Simulation summary

[r2SCAN on r2SCAN+rVV10 geometries] bare W(110), surface W atom (bonded to 10 W, and to Cl of the adsorbate; level with the adsorbate-free surface's top heavy atom; one of 4 alike) beside the adsorbed product of the step WCl4* → WCl3* + Cl* (earlier: WCl5 dissociates at its bond to Cl), coverage 0.88 per nm² (remark: the product may have lower forms): Bader effective charge of tungsten in the ground state = 0.12 e, Bader charge of W with the core hole (hole charge included) = -0.43 e, peak-to-peak variation of the initial-state tungsten 4f7/2 shift among like atoms = 0.10 eV